DFT results

Zn$_{0.629}$Hg$_{0.371}$Te [F$\bar{4}$3m], randomly substituted solid solution
functional: r²SCAN+rVV10
E$_{form}$: -0.4 eV atom⁻¹

Mg$_{3}$WN$_{4}$ [Pmn2$_{1}$], nitrogen vacancy defect (Vac$_{N}$), Wyckoff position 2a (0, 0.14, 0.6)
functional: r²SCAN with HSE06 band edges
remark: further charges may be stable
trap level E$_{t}$ − E$_{v}$ (-/2-): 4.64 eV
trap depth E$_{c}$ − E$_{t}$ (-/2-): 0.19 eV

TiNbIr$_{2}$ [P4/mmm], (102) face, Ir termination above TiNb
functional: r²SCAN
surface energy σ: 2.2 J/m2

La$_{4}$N$_{2}$Se$_{3}$ [C2/c], fluorine atom occupying a selenium lattice site (F$_{Se}$), atomic position 4e: 0, 0.4, 0.25
functional: HSE
trap level E$_{t}$ − E$_{v}$ (+/0): 2.35 eV
donor ionization energy (+/0): 0.04 eV

rutile TiO$_{2}$ [P4$_{2}$/mnm], hydrogen atom occupying an oxygen lattice site (H$_{O}$)
functional: r²SCAN with HSE06 band edges
remark: further charges may be stable
unpaired-spin count for q = +1: 0.00
unpaired-spin count for q = 0: 1

Ba$_{2}$ZrTiO$_{6}$ [Fm$\bar{3}$m], zirconium antisite on the barium site (Zr$_{Ba}$)
functional: r²SCAN with HSE06 band edges
remark: further charges may be stable
unpaired-spin count for q = +2: 0.00
unpaired-spin count for q = +1: 1

Mg$_{3}$ZnS$_{4}$ [P$\bar{4}$3m], lithium atom occupying a zinc lattice site (Li$_{Zn}$), growth conditions most conducive to defect formation
functional: r²SCAN with HSE06 band edges
formation energy (E$_{F}$ = E$_{g}$/2): 0.15 eV

Si$_{0.119}$Sn$_{0.881}$O$_{2}$ [P4$_{2}$/mnm], randomly substituted solid solution
functional: r²SCAN
average nearest-neighbor distance d(Sn–O): 2.06 Å
average nearest-neighbor distance d(Si–O): 1.85 Å

CrB-type NbB [Cmcm], (001) surface, ending in NbB over NbB
functional: r²SCAN
surface energy σ: 3.3 J/m2

chalcopyrite MgGeSb$_{2}$, carbon atom occupying an antimony lattice site (C$_{Sb}$), growth conditions most conducive to defect formation
functional: r²SCAN+rVV10 with HSE06 band edges
formation energy (E$_{F}$ = E$_{g}$/2): 2.29 eV

VGe$_{2}$ [P6$_{2}$22], dilute boron atom occupying a germanium lattice site (B$_{Ge}$)
functional: r²SCAN
solution energy at the solubility limit: 2.59 eV
volume change: -9.2 Å³ per solute atom

chalcopyrite GaAlAs$_{2}$, magnesium atom occupying a gallium lattice site (Mg$_{Ga}$)
functional: HSE
acceptor ionization energy (0/-): 0.05 eV
trap depth E$_{c}$ − E$_{t}$ (0/-): 2.03 eV

wurtzite CdS, phosphorus atom occupying a sulfur lattice site (P$_{S}$)
functional: r²SCAN+rVV10 with HSE06 band edges
remark: further charges may be stable
full width at half maximum of the emission band at 300 K for electron capture at charge 0: 0.27 eV

α-Al$_{2}$O$_{3}$, carbon–magnesium complex (C$_{Al}$–Mg$_{Al}$)
functional: HSE
remark: C_Al–Mg_Al(-6) can rearrange into a lower defect; C_Al–Mg_Al(-6) has rearranged away from the named sites; the host may rearrange around C_Al–Mg_Al(-6); some electrons of C_Al–Mg_Al(-6) may be the host's own; C_Al–Mg_Al(-6) may not be converged; the host may rearrange around C_Al(-3)
E$_{b}$ (isolated defects minus complex) for C$_{Al}$′′′ + Mg$_{Al}$′ + 2 e⁻ ⇌ (C$_{Al}$-Mg$_{Al}$)′′′′′′: -0.23 eV

scheelite-type BaWO$_{4}$ [I4$_{1}$/a], fluorine atom occupying an oxygen lattice site (F$_{O}$)
functional: r²SCAN with HSE06 band edges
trap level E$_{t}$ − E$_{v}$ (+/0): 4.26 eV
donor ionization energy (+/0): 2.06 eV
acceptor ionization energy (0/-): 4.98 eV
trap depth E$_{c}$ − E$_{t}$ (0/-): 1.34 eV

Mo$_{5}$SiB$_{2}$ [I4/mcm], (110) face, 2 Mo termination above Mo$_{2}$Si$_{2}$ and, on the other side, B termination above Mo$_{4}$B$_{2}$
functional: r²SCAN
average surface energy: 3.05 J/m2
half the trace of the mean surface stress tensor (tensile positive): 2.8 N/m

VO(S$_{2}$O$_{7}$)(SO$_{4}$) [P$\bar{1}$], (001) face, O termination above 2 O
functional: r²SCAN+rVV10
remark: The electron affinity lies outside the usual range, so it may be wrong
tensile surface stress τ averaged over in-plane directions: 0.2 N/m

AgTaO3 [P4/mbm], (100) surface, ending in O over AgTaO, from the bulk band edges
functional: HSE
valence band maximum below the vacuum level: 7.2 eV

AgPb$_{4}$O$_{4}$Cl [P4/n]
functional: r²SCAN+rVV10
distance to the convex hull: 11 meV per atom
cohesive energy: 3.99 eV atom⁻¹
crystal density: 8.27 g/cm^3
SOC-corrected formation energy: -1.067 eV atom⁻¹

Ag$_{4}$CdSi$_{2}$S$_{7}$ [Cc], aluminum atom occupying a silicon lattice site (Al$_{Si}$), Wyckoff position 4a (0.35, 0.33, 0.79)
functional: r²SCAN with HSE06 band edges
acceptor ionization energy (0/-): 0.18 eV
trap depth E$_{c}$ − E$_{t}$ (0/-): 2.20 eV

BaSrNb$_{4}$O$_{12}$ [P4/mmm], (001) face, half a layer of BaO$_{2}$ termination above Nb$_{2}$O$_{4}$
functional: r²SCAN
surface energy σ: 0.8 J/m2

Co$_{5}$Al$_{3}$ [Cmmm], (110) face, half a layer of CoAl termination above CoAl and 2 Co
functional: r²SCAN
local moment on the cobalt atoms nearest the surface: 1.61 Bohr magnetons

La$_{5}$Sn$_{3}$O [I4/mcm], (100) face, La$_{2}$Sn termination above LaSnO
functional: r²SCAN
surface energy σ: 0.8 J/m2

chalcopyrite ZnSnP2 [I-42d], P vacancy
functional: r²SCAN with HSE06 band edges
300 K emission peak width (FWHM) for capture of a VBM hole by the -1 charge state: 0.24 eV